We ran r2SCAN on Ga on Si's site next to P on Si's site in alpha-quartz SiO2 (space group P3221) (charge 0, C1 symmetry) and found that its mean distance from P to 4 O neighbours (for the defect's P) is 1.533 Å and its net spin moment is 0 μB.

When a P<sub>Zn</sub> center in wurtzite OZn (defect charge +3, point group C3v) is calculated with PBEsol at r2SCAN's lattice (remark: further local modes may be missing), the mean distance from P to 4 O neighbours (for the defect's P) is 1.581 Å.

When Al on Si's site next to P on Si's site in HfSiO4 (space group I41/amd) (charge 0, Cs symmetry) is calculated with HSE06 at r2SCAN's lattice, the mean distance from P to 4 O neighbours (for the defect's P) is 1.538 Å.

We ran r2SCAN on a P<sub>Ga</sub> center in monoclinic Ga<sub>2</sub>O<sub>3</sub> (defect charge +2, Ga site with coordination number 4, local symmetry Cs) and found that its mean distance from P to 4 O neighbours (for the defect's P) is 1.557 Å and its net spin moment is 0 μB.